Calculated properties

InPt$_{3}$La$_{2}$Si$_{4}$ (P-4m2) | DFT (r2SCAN) | In 5s orbital occupancy per atom 0.9 | barycentre of the filled part of the In 5s band referenced to the Fermi energy -7.14 eV | In 5p orbital occupancy per atom 2.1 | barycentre of the filled part of the In 5p band referenced to the Fermi energy -4.48 eV | Si 3p orbital occupancy per atom 2.8 | barycentre of the filled part of the Si 3p band referenced to the Fermi energy -3.79 eV
Ba4PbS5 (I4) | r²SCAN+rVV10 | energy separation between the two highest valence bands 0.37 eV